Calculations on an ordered monolayer of the carboxylic acid C7H5F9O2 (R-COOH → RCOO* + ½ H2, R = 1H,1H,2H,2H-perfluorohexyl) on unmodified ruthenium (0001) (packing density 3.17 molecules/nm², 2 per supercell) with r²SCAN+rVV10 on rev-vdW-DF2 geometries (remark: this kind of calculation missed its lab check; such changes were mostly too negative) yield a work function shift ΔΦ on coating of 0.54 eV. Calculations on a C atom (in C13H17O4Zr; bonded to H, 2 C and Zr; C-C 1.41 to 1.42 Å, C-Zr 2.52 Å; one of 4 alike) of the adsorbed product of the step O-Zr(MeCp)2(OMe)* + O3 → O-Zr(MeCp)(OMe)(MeCpO3)* (earlier: Zr(MeCp)2Me(OMe) binds at O-H and loses Me as CH4) on α-cristobalite SiO2(101) with 4.9 single silanols per nm² (coverage 0.61 per nm²) with r²SCAN ΔSCF on r²SCAN+rVV10 geometries (remark: not checked against measurements; the product may have lower forms) yield a core-level C 1s binding-energy shift (relative to C bonded to H, 2 C and Zr in gaseous Zr(MeCp)2Me(OMe), a mean over 4 such atoms) of 0.85 eV, an initial-state part of the C 1s shift (relative to C bonded to H, 2 C and Zr in gaseous Zr(MeCp)2Me(OMe), a mean over 4 such atoms) of 1.32 eV and a final-state (screening) part of the C 1s shift (relative to C bonded to H, 2 C and Zr in gaseous Zr(MeCp)2Me(OMe), a mean over 4 such atoms) of -0.47 eV. Calculations on an O atom (in ClMoO2; bonded to Mo, and to Ti of the surface) of the adsorbed product of the step O-H* + MoO2Cl2 → O-MoO2Cl* + HCl on hydroxylated anatase TiO2(001) surface (4.7 terminal OH/nm²) (coverage 0.78 × 10¹⁴ cm⁻²) with HSE06 ΔSCF on r²SCAN+rVV10 geometries (remark: its lab check passed, but had no case like this; the real surface's full reconstruction is left out; the product may have lower forms) yield an O 1s binding energy shift relative to the substrate peak of 0.78 eV. With DFT-PBEsol, we obtain for indium(III) nitride (P63mc) (hexagonal wurtzite, shear plane (0001), shear direction [2-1-10], cell otherwise free to deform) a shear component of the Cauchy stress at an imposed shear strain of 21% of 8.02 GPa, a shear component of the Cauchy stress at an imposed shear strain of 24.5% of 8.50 GPa, a shear component of the Cauchy stress at an imposed shear strain of 26.6% of 8.57 GPa, a shear component of the Cauchy stress at an imposed shear strain of 28% of 8.56 GPa, a shear component of the Cauchy stress at an imposed shear strain of 29.8% of 8.38 GPa and a shear component of the Cauchy stress at an imposed shear strain of 31.5% of 8.02 GPa. Calculations on a Ga atom (bonded to 4 O and 1 H; to 4 O without the defect; 1.72 Å from the defect) at an O vacancy holding one H (charge -1; as H on metal; the missing O was bonded to 1 In, 1 Ga and 2 Zn; nearest metals In at 1.6 Å, Ga at 1.6 Å, Zn at 2.5 Å, Ga at 2.9 Å and Zn at 2.9 Å) in non-crystalline In–Ga–Zn oxide with [In]:[Ga]:[Zn] = 1:1:2 with DFT-r2SCAN (remark: not checked against measurements; a learned potential made the glass; metals trap two of the electrons, and in HSE06 such forms are almost never as stable as charge +1; without the cell's charged background, about 0.2 eV higher per unit of positive charge; with the core hole its sign may differ) yield a Ga 1s binding energy shift in the initial-state approximation, relative to the Ga mean in the pristine film of -0.14 eV and a Ga 1s BE shift (initial state only, same atom, defective minus pristine) of -0.38 eV. With PBEsol (partly with r²SCAN force constants) + T-matrix, we obtain for Br_Si in silicon (q = +2, 1 unpaired spin) (remark: not checked against measurements; leaves out scattering by the defect's spin or reorientation; from a small supercell, whose images affect the defect strongly) a lowest-lying phonon scattering resonance frequency, phase-shift derived, sharp or broad of 2.1 THz. With DFT-r2SCAN, we obtain for Zn at the Σ9 (114)[1-10] symmetric tilt grain boundary in fcc Cu (one solute atom per 1.08 nm²) (remark: this method missed its lab check) an E_seg,min (from a bulk Cu substitutional site, negative if bound) of -0.08 eV. Calculations on an O atom (bonded to 3 In; 2.94 Å from the defect) at an O vacancy (charge 0; the missing O was bonded to 2 In and 1 Ga; nearest metals In at 1.6 Å, Ga at 1.7 Å, In at 2.6 Å, In at 3.3 Å and In at 3.6 Å) in a-InGaO (In:Ga = 2:1) with LAK on r²SCAN geometries (remark: such values missed their lab check; a learned potential made the glass) yield a C_Q(¹⁷O) of 5.16 MHz. Calculations on an O atom (bonded to 1 Ga and 2 Zn; 3.32 Å from the defect) at interstitial H (charge +1; as a hydroxyl; nearest metals Zn at 2.4 Å, Ga at 2.5 Å, In at 2.7 Å, In at 2.7 Å and In at 3.0 Å) in non-crystalline In–Ga–Zn oxide with [In]:[Ga]:[Zn] = 5:1:6 with DFT-r2SCAN (remark: not checked against measurements; a learned potential made the glass; includes a lasting rearrangement of the glass; without the cell's charged background, about 0.2 eV higher per unit of positive charge; with the core hole its sign may differ) yield an O 1s binding energy shift in the initial-state approximation, relative to the O mean in the pristine film of -0.13 eV and an O 1s BE shift (initial state only, same atom, defective minus pristine) of 0.06 eV. Calculations on the decomposition of SiH4* to SiH3* + H* over Ni/Si-terminated NiSi(111) in the presence of preadsorbed atomic chlorine (6.9 atoms/nm²) (surface cell area 1.16 nm²) with optB88-vdW//rev-vdW-DF2 (remark: the same calculation in rev-vdW-DF2 missed its lab check on clean surfaces' barriers; it binds differently on the clean surface; the clean surface's value is doubtful) yield a difference in gas-referenced transition-state energy between the covered and clean surfaces (covered − clean) of 0.25 eV. Calculations on a near-interface B_C at a C dangling-bond site (Si_3 back-bonds) in the Al2O3 on 4H-SiC(0001) system (1.1 Å from the Al2O3/4H-SiC(000-1) C-face interface (interface 2), on the 4H-SiC side) with DFT-HSE06 (remark: one site in one model) yield a total spin magnetisation in charge state 0 of 0.00 μ_B, a d_min of the B atom (bond to Si, q = 0) of 1.920 Å and an IAO partial charge on B (charge state 0) of -0.57 e. With rev-vdW-DF2, we obtain for the reaction HfH(NH2)CpCl* → HfH(NH2)(Cp)* + Cl* on Hf/N-terminated HfN(100) (remark: this method puts whole depositions too far uphill) a ΔE of reaction with adsorbates at infinite separation of 0.31 eV.